Simulation summary

Si(001) surface with a 2×1 surface unit cell and Cl termination, reaction H(g) + Cl* → HCl(g) (abstraction by a radical) at a surface Si atom, surface supercell of 2.36 nm² | HSE06-D3(BJ)//r2SCAN+rVV10 with a ωB97M-V cluster correction (remark: not checked against measurements) | E_ads before reaction (negative = bound) 0.01 eV | reaction energy from separated reactants to separated products -0.29 eV | product-complex energy relative to the separated reactants (products adsorbed, not yet desorbed) -0.48 eV | desorption energy of the gas-phase product 0.19 eV
SiO₂(101) surface (α-cristobalite) bearing 4.9 OH/nm² as single silanols, reaction O-Hf(C5H5)(NMe2)2* + H → O-Hf(C5H5)(NMe2)(NMeCH2)* + H2 (hydrogen abstraction by a radical; following O-H* + HfCp(NMe2)3 → O-Hf(C5H5)(NMe2)2* + HNMe2; the grafted Hf is bonded to one O of the surface), surface supercell of 1.63 nm² | ωB97M-V//r2SCAN+rVV10 (remark: not checked against measurements) | E_ads before reaction (negative = bound) 0.17 eV | reaction energy from separated reactants to separated products -0.52 eV | product-complex energy relative to the separated reactants (products adsorbed, not yet desorbed) -0.57 eV | desorption energy of the gas-phase product 0.06 eV